Calculated properties

ordered In0.25Ga0.25Al0.5Sb in P-4m2, #115 by EV93 -> harmonic mean of the directional hole effective masses 0.134 m0
CuAuZnSiSe4 in I-4, #82 by r²SCAN -> harmonic mean of the directional hole effective masses 0.254 m0
ordered Mg0.8Zn0.2S0.6Se0.4 in R3m, #160 by r²SCAN+SOC -> harmonic mean of the directional hole effective masses 0.476 m0
yttrium scandium aluminum sulfide (Y2ScAlS6) in R3, #146 by PBEsol -> harmonic mean of the directional hole effective masses 0.496 m0, arithmetic mean of the Voigt and Reuss shear moduli 28.93 GPa, Hill Young's modulus E_H 77.20 GPa, c11 127.5 GPa, c12 76.01 GPa